formula & system & theory & remark & result \\
\hline
a-SiO$_{2}$ with an OH site density of 4.1 sites/nm² & reaction O-H* + Mo(C6H6)2 → O-Mo(C6H6)(C6H6·H)* at a full inhibitor layer of bis(dimethylamino)dimethylsilane (bound by SiMe2(NMe2)2 + H* → SiC4H12N* + C2H7N; 2.1 per nm²), less one molecule per cell,, 1.45 nm² surface unit cell & HSE06-D3(BJ)//r²SCAN+rVV10 & not checked against measurements; a spectator ligand has slipped on or left its metal; one patch of a glass that a learned potential made; the reference layer relaxed to a lower form; the slab has a lower form & activation barrier (from the adsorbed state) 2.16 eV \\
a regular Si-Si bond with added 2 F near the interface of SiO2 on Si(001) (model 2) & 1.9 Å into the Si from interface 1 & DFT-r2SCAN & one site in one model; one charge is only metastable; the defect moves or rebonds away from this site; the same calculation in HSE06 missed its lab check & transition level above valence band of Si (+2/+1) 0.79 eV; transition level above valence band of Si (+1/0) -3.23 eV \\